DFT results

[r²SCAN] Ti-doped Σ19(331)[1-10] symmetric tilt GB of fcc Al, solute swapped for an Al atom 1.9 Å from the plane of the boundary, one per 0.87 nm² of boundary area (remark: this method missed its lab check; may depend on the cell's size): E_seg relative to a substitutional site in bulk Al (negative if bound) = 0.16 eV
[rev-vdW-DF2] CH3N(CH2)CH2CH2N adsorbed on the Al-terminated Ni2Al3(10-11) surface: d(C_ads–Al_surf), shortest = 2.06 Å, d(N_ads–Al_surf), shortest = 2.01 Å, longest C-N bond length in the adsorbate = 1.53 Å, r(C–C) within the adsorbate = 1.52 Å